Simulation summary

1. Hf2ZrTiO8 [Pm], Cl substitutional on O (Cl_O) (site 1 of 8), 1 in 16: r2SCAN meta-GGA net spin magnetic moment per cell 1 Bohr magnetons, maximum atom-resolved spin moment 0.130 Bohr magnetons
2. antimony tribromide [C2/m], Te substitutional on Br (Te_Br) (site 2 of 2), 1 in 24: PBEsol+D3 net spin magnetic moment per cell 1 Bohr magnetons, maximum atom-resolved spin moment 0.683 Bohr magnetons